When PdPtSi (P4/nmm) (1 + 1 superlattice) is calculated with r2SCAN, the average volume per atom is 15.4 Å³ per atom.